Computed values

According to ωB97M-V//ωB97X-D3(BJ), gaseous InMe2(acac) (name: (acetylacetonato)dimethylindium) has a C 2p contribution to the orbital occupied by the extra electron at the optimized anion geometry of 63 %, an O 2p contribution to the orbital occupied by the extra electron at the optimized anion geometry of 22 %, a H 1s contribution to the orbital occupied by the extra electron at the optimized anion geometry of 9 %, a fraction of the relaxed anion's excess-electron orbital outside the occupied free-atom shells of 5 % and a root-mean-square orbital radius r_rms of the excess electron (relaxed anion) of 2.1 Å. According to ωB97M-V//ωB97X-D3(BJ), gaseous CuCp(C2Me2) (name: (2-butyne)(cyclopentadienyl)copper) (remark: the ion is at best metastable) has a C 2p contribution to the orbital occupied by the extra electron at the optimized anion geometry of 63 %, a Cu 4s contribution to the orbital occupied by the extra electron at the optimized anion geometry of 17 %, a C 2s contribution to the orbital occupied by the extra electron at the optimized anion geometry of 8 %, a H 1s contribution to the orbital occupied by the extra electron at the optimized anion geometry of 7 %, a fraction of the relaxed anion's excess-electron orbital outside the occupied free-atom shells of 4 % and a root-mean-square orbital radius r_rms of the excess electron (relaxed anion) of 2.0 Å. According to ωB97M-V//ωB97X-D3(BJ), gaseous SiF4(py) (name: tetrafluoro(pyridine)silicon) has a C 2p contribution to the orbital occupied by the extra electron at the optimized anion geometry of 76 %, a N 2p contribution to the orbital occupied by the extra electron at the optimized anion geometry of 20 % and a root-mean-square orbital radius r_rms of the excess electron (relaxed anion) of 2.0 Å. According to ωB97M-V//ωB97X-D3(BJ), gaseous Rh(MeCp)(CO)2 (name: dicarbonyl(methylcyclopentadienyl)rhodium) has a C 2p contribution to the orbital occupied by the extra electron at the optimized anion geometry of 40 %, a Rh 4d contribution to the orbital occupied by the extra electron at the optimized anion geometry of 33 %, a C 2s contribution to the orbital occupied by the extra electron at the optimized anion geometry of 12 %, an O 2p contribution to the orbital occupied by the extra electron at the optimized anion geometry of 8 %, a fraction of the relaxed anion's excess-electron orbital outside the occupied free-atom shells of 6 % and a root-mean-square orbital radius r_rms of the excess electron (relaxed anion) of 2.2 Å. At the ωB97M-V//ωB97X-D3(BJ) level, gaseous MeCp (name: methylcyclopentadienyl radical) shows a C 2p contribution to the orbital occupied by the extra electron at the optimized anion geometry of 96 % and a root-mean-square orbital radius r_rms of the excess electron (relaxed anion) of 1.8 Å. At the ωB97M-V//ωB97X-D3(BJ) level, gaseous Ni(CO)(CNMe) (name: carbonyl(methyl isocyanide)nickel) shows a C 2p contribution to the orbital occupied by the extra electron at the optimized anion geometry of 68 %, a N 2p contribution to the orbital occupied by the extra electron at the optimized anion geometry of 9 %, an O 2p contribution to the orbital occupied by the extra electron at the optimized anion geometry of 6 %, a fraction of the relaxed anion's excess-electron orbital outside the occupied free-atom shells of 10 % and a root-mean-square orbital radius r_rms of the excess electron (relaxed anion) of 2.4 Å. According to ωB97M-V//ωB97X-D3(BJ), gaseous CF3CH2 (name: 2,2,2-trifluoroethyl radical) has a C 2p contribution to the orbital occupied by the extra electron at the optimized anion geometry of 85 %, a F 2p contribution to the orbital occupied by the extra electron at the optimized anion geometry of 8 %, a C 2s contribution to the orbital occupied by the extra electron at the optimized anion geometry of 5 % and a root-mean-square orbital radius r_rms of the excess electron (relaxed anion) of 1.4 Å. At the ωB97M-V//ωB97X-D3(BJ) level, gaseous In(allyl)2 (name: bis(allyl)indium) shows a C 2p contribution to the orbital occupied by the extra electron at the optimized anion geometry of 44 %, an In 5p contribution to the orbital occupied by the extra electron at the optimized anion geometry of 26 %, an In 5s contribution to the orbital occupied by the extra electron at the optimized anion geometry of 22 % and a root-mean-square orbital radius r_rms of the excess electron (relaxed anion) of 2.6 Å. At the ωB97M-V//ωB97X-D3(BJ) level, gaseous YCl3(CO) (name: carbonyltrichloroyttrium) shows a C 2p contribution to the orbital occupied by the extra electron at the optimized anion geometry of 48 %, an O 2p contribution to the orbital occupied by the extra electron at the optimized anion geometry of 22 %, an Y 4d contribution to the orbital occupied by the extra electron at the optimized anion geometry of 16 %, a fraction of the relaxed anion's excess-electron orbital outside the occupied free-atom shells of 10 % and a root-mean-square orbital radius r_rms of the excess electron (relaxed anion) of 1.8 Å.